Calculations on thermal ALD of iridium films on Ir(111) from the β-diketonate precursor Ir(acac)(CO)2 with B2H6 as the second reactant (doses: 10 Pa for 2 s then 100 Pa for 10 s, with 5 s purges, acac: acetylacetonate) with a mean-field microkinetic model on rev-vdW-DF2 (worse than guessing on published processes) (remark: this model missed its lab check; the model has no sink for the precursor's carbon, so any that stays limits growth; saturation is unsure, as dense layers rebuild the surface; no growth of Ir, with solid B13C2 favoured; that may be false, as this functional puts deposition too far uphill) yield a net Ir loading per cycle at T = 100 °C of 0.00 atoms/nm².